We ran HSE06 on hexagonal NaBeBi (space group P6₃/mmc) and found that its calculated band gap is 1.3 eV.
We ran PBEsol on monoclinic NaRbBi₂O₄ (space group C2) and found that its calculated minimum direct band gap is 1.952 eV.
When orthorhombic Ga₃AlPAs₃ (space group Pmm2) is calculated with PET-MAD-S 1.6 (machine-learned potential), the heat of formation is -0.5 eV per atom.
When cubic Ti₂CoGa (space group F4̄3m) is calculated with r2SCAN (remark: doubtful), the net magnetic moment μ is 0.5 Bohr magnetons per atom.
We ran HSE06 on cubic Al₄P₃N (space group Pm3̄m) and found that its electronic density of states near the Fermi level (within about 0.4 eV) is 0.188 states/eV per atom, its G_VRH is 83.36 GPa, its E_VRH is 206.8 GPa, its maximum zone-centre phonon frequency ω_max of the modelled cell is 406.7 cm-1, its ν (Hill average) is 0.241 and its longitudinal wave velocity of the polycrystalline aggregate is 8.813 km s⁻¹.
We ran HSE06 on tetragonal YSi₂TaS₈ (space group I4̄m2) and found that its calculated band gap is 1.8 eV.
When MgCd2Sn2Te5 (space group I-4m2) is calculated with AM05, the mean atomic volume is 38 Å³/atom.
When tetragonal Pd₄GeSi (space group P4mm) is calculated with PBEsol, the C33 is 330.2 GPa, the C44 is 41.28 GPa, the direction-averaged ω_p is 3.188 eV, the in-plane Drude plasma frequency is 3.284 eV, the ħω_p,c is 2.987 eV and the ⟨ρλ⟩ (orientational average) is 32.40 10⁻¹⁶ Ω m².
We ran r²SCAN+D3(BJ) on AlInSi2S6 (space group Cm) (-1.2% uniaxial strain along [100]) (remark: without LO-TO splitting) and found that its highest-frequency Γ mode without LO–TO splitting is 591 cm-1.
We ran PET-OMAD-S (machine-learned potential) on tetragonal Zr₃Pd₄As₄ (space group I4̄2m) and found that its heat of formation is -0.7 eV per atom.
When rhombohedral In₂Al₃N₅ (space group R3m) (under 15 GPa pressure) is calculated with CHGNet 0.3.0 (machine-learned potential), the mean atomic volume is 12 Å³/atom.
We ran r2SCAN on hexagonal NaCaLuH₆ (space group P6̄) (under biaxial strain of -1% in the (0001) plane) (remark: without LO-TO splitting) and found that its highest-frequency Γ mode without LO–TO splitting is 1273 cm-1.
We ran r²SCAN+rVV10 on monoclinic NaAl₂S₃I (space group Cm) (under biaxial strain of -0.75% in the (001) plane) and found that its strain energy per atom is 0.659 meV per atom and its mean in-plane stress (negative in compression) is -0.549 GPa.
We ran HLE17 on Mg2V2O7 (space group P-1) and found that its calculated band gap is 2.7 eV.
We ran r2SCAN on trigonal SrCaNI (space group P3̄m1) and found that its lattice constant a is 3.906 Å, its cell length c is 15.03 Å, its ρ is 4.492 g cm⁻³ and its ⟨d_NN⟩ is 2.760 Å.
We ran PBEsol on monoclinic CdHg₂ZnTeS₃ (space group Cm) and found that its bulk modulus is 56 GPa.